| crystal | space group | functional | remark | heat of formation [eV/atom] |
|---|---|---|---|---|
| Li3NbO8 | I-42m | SCAN | doubtful: it includes the strain energy of another functional's geometry | -1.57 |